inverse perovskite Sc3AlC, (110)-oriented surface
functional: r²SCAN
work function: 2.45 eV

Mg2Rh3Si (space group Cmmm, No. 65), (110)-oriented surface
functional: r²SCAN
work function: 3.81 eV

Sr3Ni2H9 (space group I4/mmm, No. 139), (112)-oriented surface
functional: r²SCAN
work function: 2.69 eV

CaFeC (space group P4/nmm, No. 129), (001)-oriented surface
functional: r2SCAN+rVV10
work function: 3.68 eV

Sr2NiNbO6 (space group Fm-3m), (210) surface
functional: r²SCAN
work function: 5.21 eV

Hf6N5 (space group C2/m, No. 12), (10-1)-oriented surface
functional: r²SCAN
work function: 2.70 eV

MnFeGa2 (space group P4/mmm, No. 123), (102)-oriented surface
functional: r²SCAN
work function: 4.56 eV

Pd4Au4Cd (space group I4/mmm, No. 139), (110)-oriented surface
functional: r²SCAN
work function: 5.09 eV

Ti2NbPd (space group Fm-3m), (210) surface
functional: r²SCAN
work function: 3.83 eV

La2ZnSb4 (space group P-4m2), (112) surface
functional: r2SCAN+rVV10
work function: 4.14 eV

Na13Pb2 (space group P-1, No. 2), (104)-oriented surface
functional: r²SCAN
work function: 2.83 eV

LiSiB (space group F-43m, No. 216), (110)-oriented surface
functional: r²SCAN
work function: 3.59 eV

Hf6RuGa2 (space group P-62m, No. 189), (10-10)-oriented surface
functional: r²SCAN
work function: 4.13 eV

Pd4InSi (space group Pnma, No. 62), (100)-oriented surface
functional: PBEsol
work function: 4.60 eV

Ca8Y (space group I4/mmm), (001) surface
functional: r²SCAN
work function: 2.76 eV

Ti2Pd3 (space group Cmcm, No. 63), (100)-oriented surface
functional: r²SCAN
work function: 4.76 eV